Simulation summary

substrate-free ZrO2 film with a thickness of 5 cation layers, cut parallel to the (111) plane of the polar Pca21 crystal, c as the polar axis, 1 O removed from each side per 46 Å² cell, 2 Cl added for every O removed; one-shot HSE06 on r2SCAN+rVV10 orbitals and geometries (remark: not checked against measurements; it may have no barrier to the lower form; only metastable; the k-mesh can miss a band edge); IE (positive polar face) 7.03 eV; ionization energy of the negative polar surface 8.62 eV; depth of the conduction band minimum below the vacuum level of the positive polar face 2.99 eV; E_vac − E_CBM at the negative polar face 4.59 eV; theoretical VBM–CBM gap (counting any surface states) 4.04 eV